DFT results

Nb2WSi3C6 in P3m1, no. 156, Sn on the C site (site 1 of 6), 1 out of 24
functional: r²SCAN
lattice parameter along the a axis: 3.241 angstrom
c: 16.50 angstrom
mean dopant–neighbour distance over the 4 closest atoms: 2.349 angstrom
ΔV/V (per-atom volumes): 4.251 %

CdTe in Pbca, (010) surface, 9.2 Å film
functional: PBEsol
surface energy γ: 0.18 J/m^2